We ran r²SCAN+SOC on neutral interstitial Ga (Ga_{i}) in triclinic Mg2HfGa5 (space group P-1) (32-atom cell, μi = μi(pure element)) (remark: doubtful: it includes the strain energy of another functional's geometry) and found that its formation energy E_f is 1.23 eV.

When neutral interstitial Ti (Ti_{i}) in orthorhombic In2TiO5 (indium titanate) (space group Cmcm) (32 atoms per supercell) is calculated with DD-r²SCANH, the calculated width of the largest electronic gap close to EF is 2.160 eV and the calculated E_gap (HOMO-LUMO) is 1.940 eV.

We ran DFT (PBEsol) on orthorhombic Ca2Zn2SO3 (space group Pmm2) and found that its conduction-band effective mass is 0.30 m₀.

We ran DFT (PBEsol) on BeCuSeTe (space group Cc) and found that its calculated E_gap is 0.00 eV.

We ran DFT (r2SCAN) on Cd substituting for Ga in zinc-blende GaN (space group F-43m) (1 in 16) and found that its lattice parameter along the a axis is 4.531 angstrom, its average bond length at the dopant site (4 nearest neighbors) is 2.174 angstrom and its change in average atomic volume is 2.197 %.

We ran DFT (r2SCAN) on orthorhombic WPt2(010) (space group Immm) (5.9 Å thin film) and found that its surface energy is 3.20 J/m^2.

When Mg2Zn3SSe4 (space group Cm) is calculated with MS1 (remark: doubtful: it includes the strain energy of another functional's geometry), the E_f is -0.97 eV atom⁻¹.

When tetragonal TaPtZn2 (space group P4mm) is calculated with DFT (PBEsol), the incompressibility is 166 GPa.